DFT results

Q: What does DFT (r2SCAN) give for a neutral Co vacancy in Sc2Co2Si [P-1] (30-atom cell, from the pure elements)?
A: The formation enthalpy is 1.2 eV.

Task: estimate the hybrid DFT (HSE06) result for Ti6CSb2 (101) [Fm-3m, #225] (19.1 Å film).
Answer: density of states N(E) averaged over approximately EF ± 0.2 eV 0.623 states/eV per atom

Q: What does DFT-PBEsol give for LaRh2CoB [P2/m]?
A: The length of lattice vector a is 4.052 Å, the lattice parameter b is 4.212 Å and the c lattice constant is 4.212 Å.

Q: What does r2SCAN+rVV10 give for Ba-site Cs (Cs_Ba) (site 1 of 2) in BaTiO3 [C2221, #20] (1 in 6)?
A: The substitutional energy is 5.6 eV.

Task: estimate the PET-OMat-S (machine-learned potential) result for Co3CuAl2 (110) [P4mm, #99] (7.9 Å film).
Answer: surface formation energy 1.8 J/m2

Q: What does DFT (r2SCAN) give for As substituting for S (site 2 of 2) in Ag2In2S3Te [C2] (1 in 12)?
A: The substitutional energy is 1.6 eV.

Task: estimate the r2SCAN+SOC result for Al3B3N3SbP2 [P31m] (remark: doubtful: it includes the strain energy of another functional's geometry).
Answer: E_f -0.7 eV/atom

Task: estimate the r2SCAN+D3(BJ) result for an isolated sheet of CdI2 [P-3m1, #164] (1 layer).
Answer: E_f -0.9 eV/atom

Q: What does DFT (r2SCAN) give for CaZnSn [F-43m]?
A: The length of lattice vector a is 6.662 Å, the ρ is 5.037 g cm⁻³, the ⟨dNN⟩ is 2.885 Å and the min. internuclear distance is 2.885 Å.

Task: estimate the PET-OMAD-S (machine-learned potential) result for a neutral Mo vacancy (V_Mo) (site 1 of 4) in Mo4C3 [R3m, #160] (28-atom cell, Mo-rich).
Answer: formation enthalpy 2.5 eV

Task: estimate the rVV10 result for an isolated sheet of Bi2Sb2Ga2Te9 [C2/m, #12] (2 layers) (remark: doubtful).
Answer: work function 5.0 eV

Q: What does r2SCAN+rVV10 give for Rh substituting for Co in ThCoSb [F-43m] (1 in 8)?
A: The substitutional energy is -1.3 eV.

Q: What does DFT (r2SCAN) give for a neutral As vacancy (next to 3 Al and 1 Ga) in GaAl3As3Sb [P3m1] (32-atom cell) (remark: doubtful)?
A: The calculated largest energy gap near the Fermi level is 0.308 eV.

Q: What does hybrid DFT (HSE06) give for Cl-site Se (Se_Cl) in BaVO3Cl [Pnma, #62] (1 in 8)?
A: The substitutional energy is 3.3 eV.

Q: What does DFT-PBEsol give for IrCoPbO6 [P-31m, #162]?
A: The average volume per atom is 12 Å^3/atom.

Q: What does DFT (r2SCAN) give for the (010) surface of KCl2 [C2/m] (8.7 Å film)?
A: The surface formation energy is 0.3 J/m2.

Q: What does DFT (r2SCAN) give for MgSn5 [P-62m, #189]?
A: The average volume per atom is 26 Å^3/atom.

Q: What does DFT-PBEsol give for a neutral As-on-In antisite (site 2 of 4) in In7AsSb6 [I-4m2] (28-atom cell, from the pure elements)?
A: The formation enthalpy is 1.3 eV.

Q: What does DFT-PBEsol give for ordered MnCo4Al0.5In2.5 [P2/m, #10]?
A: The density of states N(E) averaged over approximately EF ± 0.4 eV is 0.815 states/eV per atom, the spin polarization around the Fermi energy is 10.15 %, the maximum site-projected spin moment is 3.213 μ_B and the mixing energy relative to MnCo4In3 and MnCo4Al3 in the R-3m structure is 25.34 meV/atom.

Q: What does hybrid DFT (HSE06) give for the (010) surface of In4GaTe3Se2 [R3m] (8.4 Å film)?
A: The density of states N(E) averaged over approximately EF ± 0.2 eV is 0.211 states/eV per atom.

Task: estimate the hybrid DFT (HSE06) result for InAl2B2As5 [R3m, #160].
Answer: calculated largest energy gap near the Fermi level 0.216 eV and calculated ε(lowest unoccupied) − ε(highest occupied) 0.216 eV

Measurements on TaSi1.5Ge0.5 (alloy) find a band gap of 0 eV (metallic, no gap).
Task: estimate the DFT (r2SCAN) result for ordered TaSi1.5Ge0.5 [Amm2, #38].
Answer: calculated bandgap 0.0 eV

Task: estimate the r2SCAN+rVV10 result for Bi2Si3O9 [P63/m].
Answer: calculated largest energy gap near the Fermi level 4.234 eV and calculated ε(lowest unoccupied) − ε(highest occupied) 4.234 eV

Task: estimate the DFT-PBEsol result for a neutral S vacancy (V_S) (site 7 of 7) in ordered Mg0.125Zn0.875S0.875Se0.125 [P3m1, #156] (48-atom cell, from the pure elements).
Answer: formation enthalpy 3.8 eV

Q: What does PBEsol+DMFT give for the (110) surface of MgCo3Al2 [P4/mmm] (6.1 Å film)?
A: The largest paramagnetic-state d-shell local moment at long times is 0.551 μ_B, the largest instantaneous d-electron local moment is 1.398 μ_B and the quasiparticle mass renormalisation is 1.959.

Task: estimate the MS1 result for Ag-site Zn (Zn_Ag) in SrAgVO4 [P21/m, #11] (1 in 4).
Answer: calculated largest energy gap near the Fermi level 2.433 eV and calculated ε(lowest unoccupied) − ε(highest occupied) 0.000 eV

Task: estimate the hybrid DFT (HSE06) result for a neutral Cr vacancy (V_Cr) in Cr2Ir [Fd-3m, #227] (24-atom cell, Ir-rich) (remark: doubtful: it includes the strain energy of another functional's geometry).
Answer: formation enthalpy 1.6 eV

Q: What does MS1 give for Ta2MnSe4 [P-1]?
A: The density of states N(E) averaged over approximately EF ± 0.4 eV is 0.305 states/eV per atom and the maximum site-projected spin moment is 4.154 μ_B.

Q: What does hybrid DFT (HSE06) give for neutral antisite Rh on the In sublattice (Rh_In) in Ti3IrRhIn3 [P-6, #174] (24-atom cell, from the pure elements) (remark: doubtful: it includes the strain energy of another functional's geometry)?
A: The formation enthalpy is -0.5 eV.

Task: estimate the hybrid DFT (HSE06) result for a neutral Cu vacancy (V_Cu) in CuSO4 [P-42c, #112] (24-atom cell).
Answer: density of states N(E) averaged over approximately EF ± 0.4 eV 0.000 states/eV per atom, net spin magnetic moment per cell 5 μ_B and maximum site-projected spin moment 0.990 μ_B

Task: estimate the DFT (r2SCAN) result for Sn-site Bi (Bi_Sn) (site 2 of 2) in ordered Sn0.25Si0.75 [P-4m2, #115] (1 in 6).
Answer: length of lattice vector a 4.041 Å, c lattice constant 17.36 Å, average nearest-neighbor distance at the 4-coordinate dopant site 2.694 Å and relative change in volume per atom 0.780 %

Task: estimate the DFT-PBEsol result for AuAg5Zn6 (010) [Cmmm, #65] (6.6 Å film).
Answer: surface formation energy 1.1 J/m2